Computed values

Calculations on CuAu-ordered CuAlS₂ with DD-r²SCANH with spin-orbit coupling yield a difference between the lowest direct and fundamental band gaps (E_dir − Eg) in DD-r2SCANH of 0.00 eV.
With DD-r²SCANH with spin-orbit coupling, we obtain for Lu₂Th₂O₇ in Fd-3m a difference between the lowest direct and fundamental band gaps (E_dir − Eg) in DD-r2SCANH of 0.00 eV.
With DD-r²SCANH with spin-orbit coupling, we obtain for Sr(OH)F in Pnma a difference between the lowest direct and fundamental band gaps (E_dir − Eg) in DD-r2SCANH of 0.00 eV.
With DD-r²SCANH with spin-orbit coupling, we obtain for YBiCl₆ in P-3 a difference between the lowest direct and fundamental band gaps (E_dir − Eg) in DD-r2SCANH of 0.02 eV.
With DD-r²SCANH with spin-orbit coupling, we obtain for Na₂CuTaSe₄ in P-42m a difference between the lowest direct and fundamental band gaps (E_dir − Eg) in DD-r2SCANH of 0.07 eV.
With DD-r²SCANH with spin-orbit coupling, we obtain for LuOCl in R-3m a difference between the lowest direct and fundamental band gaps (E_dir − Eg) in DD-r2SCANH of 0.25 eV.
Calculations on RbNaCu6S4 in Cmcm with DD-r²SCANH with spin-orbit coupling yield a difference between the lowest direct and fundamental band gaps (E_dir − Eg) in DD-r2SCANH of 0.09 eV.
Calculations on Li₃PS₄ in P-43m with DD-r²SCANH yield a difference between the lowest direct and fundamental band gaps (E_dir − Eg) in DD-r2SCANH of 0.24 eV.
With DD-r²SCANH with spin-orbit coupling, we obtain for Ba₂TaO₃N in Cmme a difference between the lowest direct and fundamental band gaps (E_dir − Eg) in DD-r2SCANH of 0.00 eV.
Calculations on pyrite-type SnO2 in Pa-3 with DD-r²SCANH with spin-orbit coupling yield a difference between the lowest direct and fundamental band gaps (E_dir − Eg) in DD-r2SCANH of 0.10 eV.
With DD-r²SCANH with spin-orbit coupling, we obtain for Y₂(OH)₂F₄·3H₂O in C2/m a difference between the lowest direct and fundamental band gaps (E_dir − Eg) in DD-r2SCANH of 0.00 eV.
With DD-r²SCANH with spin-orbit coupling, we obtain for Cs₂ZnSiS₄ in C2 a difference between the lowest direct and fundamental band gaps (E_dir − Eg) in DD-r2SCANH of 0.04 eV.